First-principles data

## YCo2Zn (R3m)
mBEEF results
net magnetic moment μ: 0.7 μB per atom

## RbHoS2 (R-3m)
PBEsol+SOC results
remark: not the ground state
net magnetic moment μ: 1.0 μB per atom